{"compound": "InKO2", "space_group": "R-3m, no. 166", "method": "HSE06", "calculated direct band gap [eV]": 3.87}
{"compound": "AlNd2O3N", "space_group": "I4mm, no. 107", "method": "r2SCAN", "remark": "4f levels left out", "calculated direct band gap [eV]": 1.44}
{"compound": "lithium zinc thiophosphate (LiZnPS4)", "space_group": "I-4, no. 82", "method": "HSE06", "calculated direct band gap [eV]": 4.26}
{"compound": "ZnBa2Cl6", "space_group": "P2_1, no. 4", "method": "r2SCAN", "calculated direct band gap [eV]": 5.48}
{"compound": "ScLuLa2O6", "space_group": "R3, no. 146", "method": "HSE06", "calculated direct band gap [eV]": 5.78}
{"compound": "InLiI2", "space_group": "I4_1/amd, no. 141", "method": "HSE06", "calculated direct band gap [eV]": 2.14}
{"compound": "CdSb2O6", "space_group": "P-31m, no. 162", "method": "HSE06", "calculated direct band gap [eV]": 3.87}
{"compound": "AlCsSiO4", "space_group": "F-43m, no. 216", "method": "HSE06", "calculated direct band gap [eV]": 6.54}
{"compound": "niobium dioxide bromide (NbO2Br)", "space_group": "Cmcm, no. 63", "method": "HSE06", "calculated direct band gap [eV]": 2.01}
{"compound": "AlZn2CuTe4", "space_group": "Pnma, no. 62", "method": "HSE06", "calculated direct band gap [eV]": 2.22}
{"compound": "Ba2ZnN2", "space_group": "I4/mmm", "method": "HSE06", "calculated direct band gap [eV]": 1.28}
{"compound": "Mn2Sr2O5", "space_group": "Pbam, no. 55", "method": "r2SCANh", "calculated direct band gap [eV]": 2.69, "density [g/cm³]": 5.42}
{"compound": "cesium diiodobromide (CsI2Br)", "space_group": "Pnma, no. 62", "method": "HSE06", "calculated direct band gap [eV]": 2.87}
{"compound": "ZnBa2AsN", "space_group": "P-1, no. 2", "method": "r2SCAN", "calculated direct band gap [eV]": 1.55}
{"compound": "CuCs2HS2", "space_group": "P2_1/m, no. 11", "method": "HSE06", "calculated direct band gap [eV]": 2.74}
{"compound": "CuCs2SbBr6", "space_group": "R3m, no. 160", "method": "HSE06", "calculated direct band gap [eV]": 2.74}